Computed values

cyclo[C(CHCH)CHCHCHCHCH](ads) + O(ads) → cyclo[C(CHC)CHCHCHCHCH](ads) + OH(ads) on Ru(0001) by harmonic transition-state theory on optB88-vdW//rev-vdW-DF2 (remark: the same calculation in rev-vdW-DF2 missed its lab check on barriers) -> log₁₀(k1/s⁻¹), forward step, per site with θ = 1 for each adsorbed reactant, T = 200 °C -1.6, log₁₀(k1/s⁻¹), forward step, per site with θ = 1 for each adsorbed reactant, T = 300 °C 1.1, log₁₀(k1/s⁻¹), forward step, per site with θ = 1 for each adsorbed reactant, T = 400 °C 2.9, log10 of the reverse rate coefficient in s⁻¹ per surface site at 300 °C, for unit coverages of the reacting species 4.9
reaction Mo(CH3NCH2)(N(CH3)2)* → Mo(N(CH3)2)* + CH3NCH2* on Mo(110) by harmonic transition-state theory on r²SCAN+rVV10//rev-vdW-DF2 (remark: the same calculation in rev-vdW-DF2 missed its lab check on barriers) -> log10 k_fwd (s⁻¹) at 200 °C 2.1, log10 k_fwd (s⁻¹) at 300 °C 4.0, log10 k_fwd (s⁻¹) at 400 °C 5.4, log10 of the reverse rate coefficient in s⁻¹ per surface site at 300 °C, for unit coverages of the reacting species 8.4